AlBSb2 (R3m), neutral B-on-Al antisite, 28-atom cell, from the pure elements / DFT (PBE) (remark: doubtful: it includes the strain energy of another functional's geometry) / defect formation enthalpy ΔHf: 0.78 eV
NaAgO (I4/mmm), neutral Li interstitial, 36-atom cell, from the pure elements / PET-OMat-S+D3(BJ) (machine-learned potential) / defect formation enthalpy ΔHf: -1.45 eV